DFT (LDA) run on Ga2SSi (I-42d), +1% axial strain in the [100] direction finished: E_strain = 0.423 meV per atom, σ_uniaxial (tensile > 0) = 0.683 GPa
PET-MAD-S 1.6 (machine-learned potential) run on Ga2NP (R3m), uniaxial strain ∥ [1-100]: +2%, transverse dimensions constant finished: E_strain = 3.735 meV per atom, σ_uniaxial (tensile > 0) = 3.734 GPa
GFN1-xTB (tight binding) run on 2H-Ag, (11-20) plane strained biaxially by +2% finished: E_strain = 6.952 meV per atom, average in-plane normal stress (+ tensile, − compressive) = 2.909 GPa
DFT-r2SCAN run on Na2TlInF6 (R3), +4.5% shear strain between [0001] and [11-20] finished: E_strain = 1.300 meV per atom, shear stress σ_s = 0.573 GPa
DFT-PBEsol run on AlB5N6 (P3m1), +1.5% biaxial strain in the (0001) plane finished: E_strain = 7.505 meV per atom, average in-plane normal stress (+ tensile, − compressive) = 11.95 GPa
r²SCAN+rVV10 run on PdS3Si (C2/m), -2.25% axial strain in the [010] direction finished: E_strain = 4.909 meV per atom, σ_uniaxial (tensile > 0) = -3.362 GPa
MACE-MPA-0 (machine-learned potential) run on BaGa2GeMn (P4/mmm), +2.4% biaxial (100) strain at constant perpendicular cell length finished: E_strain = 11.32 meV per atom, average in-plane normal stress (+ tensile, − compressive) = 3.187 GPa
TM run on Cs3PS3 (R3m), -0.75% uniaxial strain along [1-100] finished: E_strain = 0.149 meV per atom, σ_uniaxial (tensile > 0) = -0.168 GPa
rev-vdW-DF2 run on BN (Fmm2), (010) plane strained biaxially by +1% finished: E_strain = 5.692 meV per atom, average in-plane normal stress (+ tensile, − compressive) = 10.26 GPa
PET-MAD-S 1.6 (machine-learned potential) run on B1 CTi, -1.5% axial strain in the [001] direction finished: E_strain = 3.422 meV per atom, σ_uniaxial (tensile > 0) = -7.247 GPa
TPSS run on As2MgO6 (P-31m), -2.4% axial strain in the [11-20] direction finished: E_strain = 5.585 meV per atom, σ_uniaxial (tensile > 0) = -6.976 GPa
rVV10 run on W3MoS4Te4 (P3m1), -2% biaxial strain in the (0001) plane finished: E_strain = 11.26 meV per atom, average in-plane normal stress (+ tensile, − compressive) = -4.171 GPa